We ran r2SCAN meta-GGA on lutetium replacing vanadium in B2 RuV (25% Lu) (remark: doubtful) and found that its spin polarization P close to the Fermi level is 59.33 %, its net magnetic moment of the simulation cell (spin only) is 1.898 μ_B and its max. atomic spin moment ms is 0.935 μ_B. When a (11-20) surface slab of Zn2LaSrSi2 (about 8 Å thick (on the ordered crystal's own axes), with Ce for the outermost La) is calculated with r2SCAN meta-GGA, the spin polarization P close to the Fermi level is 29.75 % and the max. atomic spin moment ms is 1.127 μ_B. When a (11-20)-oriented AlCu5Co surface (R3m) (5.1 Å film) is calculated with r2SCAN+rVV10, the spin polarization P close to the Fermi level is -21.45 % and the max. atomic spin moment ms is 2.097 μ_B. When a neutral cobalt-on-copper antisite defect in SnCuCoSc (F-43m) (32-atom cell) is calculated with DFT (PBEsol), the spin polarization P close to the Fermi level is -2.16 %, the net magnetic moment of the simulation cell (spin only) is 1.235 μ_B and the max. atomic spin moment ms is 0.473 μ_B. When a neutral Cm monovacancy in CmPd3 (Pm-3m) (32-atom cell) is calculated with r2SCAN meta-GGA, the spin polarization P close to the Fermi level is 0.12 %, the net magnetic moment of the simulation cell (spin only) is 7.484 μ_B and the max. atomic spin moment ms is 6.766 μ_B. We ran HSE06 hybrid DFT on a (110)-oriented Zn2Fe surface (Cmcm) (10.2 Å film) (remark: doubtful) and found that its spin polarization P close to the Fermi level is -24.47 %. When a (100)-oriented CeSrI4 surface (C2/c) (4.2 Å film) is calculated with DFT (PBEsol), the spin polarization P close to the Fermi level is 99.87 % and the max. atomic spin moment ms is 1.526 μ_B. We ran DFT (PBEsol) on hydrogen replacing oxygen (site 1 of 3) in Fe2Sr3O7 (I4/mmm) (1 in 28) (remark: doubtful) and found that its spin polarization P close to the Fermi level is -40.17 %.